{"compound": "α-cristobalite SiO2(101) with 4.9 single silanols per nm²", "system": "etch step (*O)3Ti(OH) + HF(g) → (*O)3TiF + H2O(g) (HF replacing OH; Ti in place of the reacting Si atom), 1.63 nm² cell", "method": "r2SCAN+rVV10", "remark": "the saddle covers only a later part of the step", "zero-point correction to the activation barrier (from the start of the path) [eV]": -0.03, "ZPE(TS) − ZPE(separated reactants) [eV]": 0.12}
{"compound": "(001)-oriented silicon substrate with a clean 2×1 germanium cap three atomic layers thick", "system": "reaction Si2H6(g) → Si2H5* + H* (dissociative adsorption) at the two atoms of one dimer (bare Ge and bare Ge), in-plane supercell area 2.36 nm²", "method": "r2SCAN+rVV10", "ΔZPE‡ (transition state minus adsorbed state) [eV]": -0.04, "ΔZPE of the transition state relative to the separated reactants [eV]": -0.03, "zero-point energy correction to the adsorption energy before reaction [eV]": 0.01, "ΔE_ZPE of the product state, referenced to the separated reactants [eV]": 0.01}
{"compound": "Si(110) with a monolayer of H (one on each outermost Si atom)", "system": "etch step (*Si)(*SiH)SiCl2 + Cl2(g) → (*SiH)SiCl3 + *SiCl (Cl2 breaking the Si-Si back bond; once the site has reacted with 1 HCl), A_cell = 1.25 nm²", "method": "r2SCAN+rVV10", "ΔZPE‡ (relative to the adsorbed state) [eV]": 0.00, "ZPE(TS) − ZPE(separated reactants) [eV]": 0.01, "ZPE correction to the reactant adsorption energy [eV]": 0.01, "vibrational zero-point correction to the product energy with respect to the infinitely separated reactants [eV]": 0.06}
{"compound": "amorphous Si₃N₄ functionalized with NH₂ (4.3/nm²) and NH (4.3/nm²)", "system": "etch step (*N)3Si(NH2) + H2O(g) → (*N)2Si(NH2)(OH) + *NH (H2O breaking the Si-N back bond), Si site with initial Si-N bond lengths of 1.72, 1.75, 1.77 and 1.77 Å, cleavage of the 1.77 Å bond, 1.16 nm² surface cell", "method": "r2SCAN+rVV10", "remark": "one patch of a glass that a learned potential made; one site of one small amorphous model; the surface is metastable, as it has a lower form", "ΔZPE‡ (relative to the adsorbed state) [eV]": -0.07, "ZPE(TS) − ZPE(separated reactants) [eV]": 0.04, "ZPE correction to the reactant adsorption energy [eV]": 0.11}